bare W(110), reaction Hf(NMe2)4 → C8H23HfN4* + H* (by C-H scission; Hf(NMe2)4 = tetrakis(dimethylamido)hafnium) at a full inhibitor layer of (tert-butyl)(dimethylamino)dimethylsilane (bound by SiMe2(tBu)(NMe2) → SiC8H20N* + ½ H2; 2.0 per nm²), 1.48 nm² cell by r2SCAN+rVV10 (remark: the inhibitors move aside, over an unknown barrier) -> d(C–H) of the reacting pair at the TS 1.75 Å, d(H–W) of the reacting pair at the TS 1.89 Å, d(C–W) of the reacting pair at the TS 2.93 Å
amorphous Ta2O5 with 4.7 OH per nm², carrying the product of O-H* + Ru(acac)3 → O-Ru(acac)2* + Hacac, reaction Ru(acac)2* + H2 → RuH(acac)* + Hacac, cell footprint 1.27 nm², gas pressure set to 10 Pa by transition-state theory on r2SCAN+rVV10 (remark: not checked against measurements; a higher saddle may lie on the way; a structure isn't fully relaxed; an unconfirmed saddle; from a constrained structure, not a true saddle; one patch of a glass that a learned potential made; the slab has a lower form) -> base-10 logarithm of the reactive sticking coefficient, 250 °C -9.9
a-SiO2 with an OH site density of 4.1 sites/nm², H2O adsorbed on a full inhibitor layer of CF3COOH (bound by CF3COOH + OH* → C2O2F3* + H2O; 3.4 per nm²), cell footprint 1.45 nm², gas pressure set to 10 Pa by transition-state theory on HSE06-D3(BJ)//r2SCAN+rVV10 (remark: r2SCAN+rVV10 missed its lab check on layers' densities and losses; one patch of a glass that a learned potential made; the slab has a lower form) -> log10 of the fractional coverage of physisorbed or chemisorbed intact molecules in equilibrium with the gas at 250 °C, not counting reactions -7.2
bare cubic TaN(100), distorted, reaction HfCl4 → HfCl3* + Cl* at a full inhibitor layer of aniline (bound by aniline → C6H6N* + ½ H2; 3.9 per nm²), less one molecule per cell,, 1.54 nm² cell by optB88-vdW//r2SCAN+rVV10 (remark: not checked against measurements; its electronic state is in doubt; the ideal slab's distortion is peculiar to this cell) -> ΔE‡ relative to the separated reactants -1.83 eV, activation barrier from the adsorbed state 0.84 eV, E(adsorbed products) − E(separated reactants) -2.65 eV
bare Ru(0001) surface, tris(acetylacetonato)rhodium adsorbed on a full inhibitor layer of (dimethylamino)trimethylsilane (bound by SiMe3(NMe2) → SiC5H14N* + ½ H2; 1.9 per nm²), 1.57 nm² of surface per supercell by rev-vdW-DF2//r2SCAN+rVV10 (remark: not checked against measurements) -> molecular adsorption energy (negative if bound) -0.75 eV
bare Cu(100) surface, MoCl5 adsorbed on a full inhibitor layer of aniline (bound by aniline → C6H6N* + ½ H2; 3.9 per nm²), cell footprint 1.01 nm², gas pressure set to 10 Pa by transition-state theory on rev-vdW-DF2//r2SCAN+rVV10 (remark: not checked against measurements; it binds more strongly between the inhibitors; rates may be too high at low temperature; the adsorbed precursor is ionized, so this holds only at about one per cell; with estimated vibrations) -> log10 of the fractional coverage of physisorbed or chemisorbed intact molecules in equilibrium with the gas at 400 °C, not counting reactions -6.3
hydroxylated monoclinic ZrO2(-111), with 4.5 bridging OH per nm², reaction MoCl5 → MoCl4* + Cl* at a full inhibitor layer of ethanol (bound by EtOH + OH* → C2H5O* + H2O; 4.5 per nm²), 1.33 nm² cell by optB88-vdW//r2SCAN+rVV10 (remark: not checked against measurements; in the adsorbed product the ligand only bridges to the surface) -> E(adsorbed products) − E(separated reactants) -1.07 eV
TiN(111) surface with 1 ML of F at the lattice positions of the next N layer, reaction F* + Hf(NEtMe)4 → NEtMe* + HfF(NEtMe)3 (Hf(NEtMe)4 = tetrakis(ethylmethylamido)hafnium), cell footprint 0.93 nm², gas pressure set to 10 Pa by transition-state theory on rev-vdW-DF2//r2SCAN+rVV10 (remark: not checked against measurements) -> kB T² d ln k_des/dT for the gaseous product at 250 °C 0.54 eV, log10 of the desorption rate constant of the gaseous product in s⁻¹ at 250 °C 13.0
amorphous WO3 with 4.1 OH per nm² (a model of tungsten's native oxide), carrying the product of Ru(PhEt)(Et-chd) → Ru(PhEt)* + Et-chd, reaction Ru(PhEt)* + H2 → RuH(PhEt)* + H* (with that H on an atom that held the fragment), 1.46 nm² of surface per supercell by r2SCAN+rVV10 (remark: not checked against measurements; a lower path may exist; one patch of a glass that a learned potential made; the precursor's own reaction is doubtful) -> activation barrier from the adsorbed state 0.56 eV, ΔE‡ relative to the separated reactants 0.46 eV
Si0.5Ge0.5(100), with OH on each dimer's Si and H on its Ge, on alternate sides of the row, inhibitor layer of aniline (bound by aniline → C6H6N* + H*, opening a bond of the surface), 1.22 nm² cell, 0.8 molecules per nm² by r2SCAN+rVV10 (remark: this layer may not form) -> mean nitrogen-silicon bond length to the surface 1.74 Å, mean charge of a molecule's largest adsorbed fragment from Bader analysis -0.80 e, dipole moment change per cell with respect to the uninhibited surface (positive end outward = positive) 0.03 e Å
a-HfO2 with an OH site density of 6.7 sites/nm², tetrakis(dimethylamido)hafnium adsorbed on a full inhibitor layer of phenylphosphonic acid (bound by PhPO3H2 + OH* → PC6H5O3* + H* + H2O; 3.3 per nm²), 1.19 nm² of surface per supercell by r2SCAN+rVV10 (remark: not checked against measurements; one patch of a glass that a learned potential made) -> molecular adsorption energy (negative if bound) -1.02 eV
wurtzite CoO(0001) with 5.7 bridging OH per nm² (a model of cobalt's native oxide), reaction C3H9OSi* + H2O → C3H10OSi + OH* at a full inhibitor layer of (dimethylamino)trimethylsilane (bound by SiMe3(NMe2) + H* → SiC3H9* + C2H7N; 2.8 per nm²), 1.40 nm² cell, gas at 10 Pa by transition-state theory on HSE06-D3(BJ)//r2SCAN+rVV10 (remark: r2SCAN+rVV10 missed its lab check on layers' densities and losses; a higher saddle may lie on the way; the saddle may be that of another motion; the top comes before the co-reactant splits) -> log10(k_−1/s⁻¹) for the reverse step at 250 °C 8.1, base-10 logarithm of the reactive sticking coefficient, 250 °C -8.0
Ge(100)-(2×1), with one H on each dimer atom, reaction Ge-H* + MoO2Cl2 → Ge-Cl* + MoHO2Cl, 1.28 nm² cell, gas at 10 Pa by transition-state theory on optB88-vdW//r2SCAN+rVV10 (remark: r2SCAN+rVV10 missed its lab check on sticking probabilities) -> Arrhenius parameter Ea for the rate constant from the adsorbed state at 250 °C 0.76 eV, lg(k/s⁻¹) for the reaction starting from the adsorbed state, 250 °C 4.9, log10(k_−1/s⁻¹) for the reverse step at 250 °C 10.6, base-10 logarithm of the reactive sticking coefficient, 250 °C -7.5
4H-SiC(0001), with one H on each top Si atom, tricarbonyl(trimethylenemethane)ruthenium adsorbed, 0.98 nm² cell by r2SCAN+rVV10 (remark: on the hexagonally stacked one of this polytype's two terraces) -> shortest adsorbate–surface O–H distance (O of the adsorbate, H of the surface) 2.75 Å, net Bader charge of the adsorbed molecule -0.02 e
bare Mo(110) surface, bis(acetylacetonato)dicarbonylruthenium adsorbed, cell footprint 1.54 nm², gas pressure set to 10 Pa by transition-state theory on r2SCAN+rVV10 (remark: the adsorbed molecule has a nearly broken bond) -> log10 of the fractional coverage of physisorbed or chemisorbed intact molecules in equilibrium with the gas at 250 °C, not counting reactions 0.0
(NH2 + H)/Si(100)-(2×1) (1 NH2 and 1 H per dimer, all NH2 on the same side of the row), reaction N-H* + RuCp2 → N-Ru(C5H5)* + CpH (RuCp2 = bis(cyclopentadienyl)ruthenium), cell footprint 1.18 nm², gas pressure set to 10 Pa by transition-state theory on rev-vdW-DF2//r2SCAN+rVV10 (remark: this method missed its lab check on sticking probabilities; a higher saddle may lie on the way; with estimated vibrations) -> Arrhenius parameter Ea for the rate constant from the adsorbed state at 250 °C 2.07 eV, lg(k/s⁻¹) for the reaction starting from the adsorbed state, 250 °C -6.4, log10(k_−1/s⁻¹) for the reverse step at 250 °C 8.9, base-10 logarithm of the reactive sticking coefficient, 250 °C -18.1